First-principles data

Li23N8H (Pmn21), (110) surface by r²SCAN → surface energy 0.94 J/m²
Pt5Al (P-62m), (11-20) surface by r²SCAN → surface energy 1.60 J/m²